Simulation summary

[r²SCAN+D4] tetragonal Ta5Se2 (I4/mmm, tetragonal): V/N = 19.0 A^3/atom